crystal  space group  case  functional  remark  result
bixbyite In2O3  Ia-3  Mn on In's site, on the In site with 6 O neighbours at a mean 2.19 Å, net spin 3 μB at charge +1 and 4 μB at charge 0, in a metastable form at charge +1  HSE06 + one-dimensional multiphonon theory  the host also self-traps holes; such values missed their lab check badly, and real capture can be far faster  hole capture cross section by direct multiphonon emission at room temperature for the defect in charge state 0 5.3e-16 cm²; hole capture cross section by direct multiphonon emission at 150 K for the defect in charge state 0 5.7e-16 cm²; hole capture cross section by direct multiphonon emission at 450 K for the defect in charge state 0 5.2e-16 cm²; Cp (300 K, direct multiphonon capture, defect charge q = 0 before capture) 2.8e-09 cm³/s; Ea(σp) near 300 K, q = 0 before capture 0.00 eV
diamond cubic silicon  Fd-3m, no. 227  In_Si-C_i, total spin moment of 1 μB in the 0 charge state and 0 μB in the -1 charge state  r2SCAN + one-dimensional multiphonon theory with HSE06 coupling  other routes probably dominate; such values missed their lab check badly, and real capture can be far faster  electron trapping cross-section at room temperature, direct multiphonon mechanism, trap charge 0 before capture 7.9e-17 cm²
hexagonal lanthana  P-3m1, no. 164  Sb_La, total spin moment of 0 μB in the 0 charge state and 1 μB in the -1 charge state  DD-r2SCAN + one-dimensional multiphonon theory with HSE06 coupling  one charge is never the lowest (negative U); from an extrapolated curve; such values missed their lab check badly, and real capture can be far faster  electron trapping cross-section at room temperature, direct multiphonon mechanism, trap charge 0 before capture 1.6e-18 cm²
3C-silicon carbide  -  Sc_Si, total spin moment of 1 μB in the 0 charge state and 0 μB in the -1 charge state  HSE06 + one-dimensional multiphonon theory  other routes probably dominate; such values missed their lab check badly, and real capture can be far faster  electron trapping cross-section at room temperature, direct multiphonon mechanism, trap charge 0 before capture 1.3e-20 cm²; electron trapping cross-section at 150 K, direct multiphonon mechanism, trap charge 0 before capture 5.9e-21 cm²; electron trapping cross-section at 450 K, direct multiphonon mechanism, trap charge 0 before capture 4.2e-20 cm²; direct multiphonon electron capture coefficient at room temperature for the defect in charge state 0 2.7e-13 cm³/s; activation energy of the electron capture cross-section near 300 K, charge state 0 0.06 eV